Computed values

compound & symmetry & method & calculated Kane parameter E$_{p}$ for the transition across the lowest direct bandgap [eV] \\
\hline
Cl$_{4}$FIn$_{2}$Sc & P4/mmm & r2SCAN+rVV10 & 3.30 \\